Simulation summary

intermediate in the aqueous cleavage of the Si-O bond of Si(CH3)(OH)2-OSiH3 (a cluster model of a low-k organosilicate) by HF2⁻ with NH4⁺, 3 further explicit waters, etchant at 1 mol/L, its parts already together, associative path; at this point: adduct by B3LYP-D4/C-PCM => Si-O distance (bond to the leaving group) 1.822 Å, Si-F distance (new bond) 1.736 Å, angle between the new bond and the bond to the leaving group 171 degrees